First-principles data

According to r²SCAN, AuVF₆ (R3̄) ([0001] axis strained uniaxially by +2%) has a volume per atom of 14 Å³ per atom.
At the PET-OMAD-S (machine-learned potential) level, Ba₃Sr₃Zn₂CdSn₃ (Imm2) shows a volume per atom of 33 Å³ per atom.
According to GGA-PBEsol, HfNb₂MoAs₄ (Pmm2) has an enthalpy of formation of -0.7 eV/atom.
According to HSE, Cd2MoWO8 (I-4) has a volume per atom of 13 Å³ per atom.
At the GGA-PBEsol level, AlYCu2 (Fm-3m) shows an electronic density of states near the Fermi level (within about 0.2 eV) of 0.377 states/eV per atom, a mean Fermi velocity ⟨vF⟩ of 6.155 10⁵ m/s, a shear modulus (VRH average) of 29.67 GPa, an aggregate Young's modulus Y (VRH) of 81.20 GPa, an elastic stiffness c11 of 151.4 GPa and an elastic stiffness c12 of 78.38 GPa.
According to PET-OMat-S (machine-learned potential), Mn₂Co₅Pt (P4mm) has a volume per atom of 12 Å³ per atom.
At the GGA-PBEsol level, CuIn2Bi (R3m) (-1.2% biaxial strain in the (0001) plane) shows an electronic density of states near the Fermi level (within about 0.2 eV) of 0.430 states/eV per atom, a mean Fermi velocity ⟨vF⟩ of 9.172 10⁵ m/s and an average in-plane stress (tensile positive) of -0.706 GPa.
At the HSE level, TiCo₆Ge₆ (P6/mmm) (remark: doubtful: it includes the strain energy of another functional's geometry) shows an enthalpy of formation of -0.1 eV/atom.